Q: What does r2SCAN+rVV10//rev-vdW-DF2 give for CH3CH2I(a) → CH3CHI(a) + H(a) on the Mo(110) surface with a preadsorbed bromine density of 5.3 atoms/nm² (cell cross-section 1.12 nm^2) (remark: the same calculation in rev-vdW-DF2 missed its lab check on clean surfaces' barriers; the layer rearranges into a higher form than its reference, and a lower one may exist; the path may rise further; only an estimate, as no saddle converged; further bonds break past the saddle; the top lies below the separated reactants or products)?
A: The activation energy (E_a) relative to the adsorbed reactant state is 0.38 eV.

Task: estimate the RPBE//rev-vdW-DF2 result for the reaction Al(CH3CH(CH2)CH3)(dmap)* → Al(dmap)* + CH3CH(CH2)CH3* on Al-terminated NiAl(100) (dmap: 1-dimethylamino-2-propoxide) (remark: the saddle has no imaginary mode on a rigid slab).
Answer: activation energy (E_a) relative to the adsorbed reactant state 0.70 eV

Q: What does r2SCAN+rVV10//rev-vdW-DF2 give for the reaction MoH(Cp)* → Mo(Cp)* + H* on Mo/Si-terminated tetragonal MoSi2(110) (remark: the same calculation in rev-vdW-DF2 missed its lab check; the top lies below the separated reactants or products)?
A: The activation energy (E_a) relative to the adsorbed reactant state is 0.85 eV.

Task: estimate the rev-vdW-DF2 result for the reaction cyclo[CCHCHCHCH]* → cyclo[CCCHCHCH]* + H* on Hf/N-terminated HfN(100) (remark: this method missed its lab check).
Answer: activation energy (E_a) relative to the adsorbed reactant state 1.73 eV

Q: What does rev-vdW-DF2 give for the H-elimination step cyclo[C(O)CCHCHCHCH]* → cyclo[C(O)CCCHCHCH]* + H* on an Ir(100) slab (remark: this method missed its lab check)?
A: The activation energy (E_a) relative to the adsorbed reactant state is 0.56 eV.

Task: estimate the RPBE//rev-vdW-DF2 result for the reaction Ru(hfac)2(CO)2* → Ru(hfac)(CO)2* + hfac* on Ru(0001) precovered with 3.8 CO per nm² (1.59 nm² cell, hfac: hexafluoroacetylacetonate) (remark: a lower path may have been missed; DFT didn't follow the whole path; an earlier saddle may be higher; the reactant is unbound in this method, so this means little).
Answer: activation energy (E_a) relative to the adsorbed reactant state 0.63 eV

Task: estimate the rev-vdW-DF2 result for the reaction SiH3CH3* → CH3* + SiH3* on Ni/Si-terminated NiSi(111) precovered with 1.7 CH2CHCH2 per nm² (1.16 nm² cell) (remark: this method missed its lab check on clean surfaces' barriers).
Answer: activation energy (E_a) relative to the adsorbed reactant state 0.86 eV, E_TS − E(separately adsorbed products) 2.04 eV and apparent activation energy relative to the gas-phase reactant 0.51 eV

Task: estimate the rev-vdW-DF2 result for CHCCHCHCC* → CCHCHCC* + CH* on aluminum-terminated D0₂₃-phase ZrAl3(110) (remark: this method missed its lab check).
Answer: activation energy (E_a) relative to the adsorbed reactant state 1.09 eV

Q: What does optB88-vdW//rev-vdW-DF2 give for the reaction TaNBr4* → TaBr4* + N* on N-terminated ε-TaN(10-11) (remark: the same calculation in rev-vdW-DF2 missed its lab check; a lower path, on which other bonds change too, may exist)?
A: The activation energy (E_a) relative to the adsorbed reactant state is 2.41 eV.

Q: What does r2SCAN+rVV10//rev-vdW-DF2 give for CH3CH2OH(ads) → CH2CH2OH(ads) + H(ads) on Me-amd-precovered (2.5 nm⁻²) Rh(111) (1.57 nm² cell, Me-amd: N,N'-dimethylacetamidinate) (remark: the same calculation in rev-vdW-DF2 missed its lab check on clean surfaces' barriers; the slab's lower magnetic state isn't used)?
A: The activation energy (E_a) relative to the adsorbed reactant state is 0.80 eV and the E_TS − E(separately adsorbed products) is 0.85 eV.

Task: estimate the r2SCAN+rVV10//rev-vdW-DF2 result for Hf(CH3O)(CH3)* → Hf(CH3O)* + CH3* on the Si-terminated HfSi(210) surface (b < c < a) (remark: the same calculation in rev-vdW-DF2 missed its lab check).
Answer: activation energy (E_a) relative to the adsorbed reactant state 1.69 eV

Task: estimate the r2SCAN+rVV10//rev-vdW-DF2 result for the reaction CH3I* → CH3* + I* on Al-terminated Ni2Al3(10-11) (remark: the same calculation in rev-vdW-DF2 missed its lab check).
Answer: activation energy (E_a) relative to the adsorbed reactant state 0.16 eV and apparent activation energy relative to the gas-phase reactant -0.49 eV